compound, space group, case, functional, remark, result
potassium palladium carbide K₂PdC₂, P3̄m1, -2.25% biaxial strain in the (10-10) plane, DFT-PBEsol, doubtful, hole mass (harmonic mean over directions) 0.651 m_e
sodium tantalum niobium oxide Na₂TaNbO₆, P4/mmm, -2% biaxial strain in the (001) plane, DFT-PBE, -, volume 12 Å³/atom
vanadium tin sulfide VSnS₄, P2/m, -, PBE+D3(BJ), not the ground state, mean distance from the S site to its 3 nearest neighbours 2.478 Å
Yb2SO, P4/mmm, "+2% biaxial strain in the (001) plane, other dimensions held", MACE-MPA-0+D3(BJ) (machine-learned potential), -, "energy relative to the unstrained cell 11.75 meV/atom; mean in-plane stress, positive in tension 5.021 GPa"